First-principles data

Within BEEF-vdW on rev-vdW-DF2 geometries, an ordered monolayer of the thiol C4H10S (R-SH → RS* + H*, R = butyl, H* on a surface anion) on bare RuO2(110) surface (2.55 molecules/nm², 1 per cell) (remark: not checked against measurements; r2SCAN+rVV10's magnetism here may be an artefact) is found to have a work function of the uncoated surface of 5.78 eV. An ordered monolayer of the carboxylic acid C9H18O2 (R-COOH → RCOO* + ½ H2, R = octyl) on clean Al(111) (4.15 molecules/nm², 2 per cell) was studied in optB88-vdW on rev-vdW-DF2 geometries (remark: not checked against measurements; noisy by about 0.05 eV), where its work function of the uncoated surface equals 4.21 eV.